{"formula": "Sc2ZrN2", "sg": "Immm", "xc": "r2SCAN+rVV10", "elongation of the Wulff shape": 1.08, "flatness of the Wulff construction": 1.032, "area fraction of the dominant facet family in the Wulff shape [%]": 61, "weighted surface energy of the Wulff shape [J m-2]": 1.73, "formation energy of a 5-nanometer particle [eV per atom]": -1.527, "equilibrium morphology sphericity": 0.84}
{"formula": "TlHgSe", "sg": "C2/m", "xc": "r2SCAN", "formation enthalpy [eV per atom]": -0.3}